Simulation summary

crystal  space group  system  theory  work function [eV]
NiAs-type PtSn  P63/mmc  (0001) surface, ending in half a plane of Pt over Sn  DFT (r2SCAN)  4.26
tetragonal BaMg2Pt2 (103)  I4/mmm  terminated by Mg over Pt  DFT (r2SCAN)  3.11
YFeCo3B  P6/mmm  (0001) surface, ending in 3 Co over YB2  DFT (r2SCAN)  4.67
cubic ScZr3N (111)  Pm-3m  terminated by N over ScZr3  DFT (r2SCAN)  4.19
antiperovskite Ni3InN (111)  -  terminated by half a plane of N over Ni3In  DFT (r2SCAN)  4.85
hexagonal Ca3Rh4Al12 (0001)  P6_3/mmc  terminated by 3 Al over Rh4Al2  DFT (r2SCAN)  4.46
2H-AgNiO2 (10-11)  P6_3/mmc  terminated by half a plane of Ni over O  DFT (r2SCAN)  4.93
tetragonal ordered W0.75Mo0.25 (001)  P4/mmm  terminated by WMo over 2 W  DFT (r2SCAN)  3.95